Calculated properties

the second transition state in the aqueous cleavage of the Ge-Te bond of GeH2(OH)-TeGeH3 (a cluster model of GeTe) by HF, 3 further explicit waters, etchant at 1 mol/L, associative path; at this point: Ge-Te breaks
functional: B3LYP-D4/C-PCM
Ge–Te distance to the leaving group: 3.895 Å
imaginary frequency (absolute value): 37 cm⁻¹